Compound  Space group  Method  Result
VAs  I41md  r²SCAN+rVV10  B0 111 GPa
CsSrRu₃RhAs₄  Pmm2, orthorhombic  DFT (r2SCAN)  density ρ 6.91 g/cm3; formation energy with respect to competing phases 17 meV per atom; atomization energy per atom 4.53 eV atom⁻¹; density of states at the Fermi energy 0.38 per eV per atom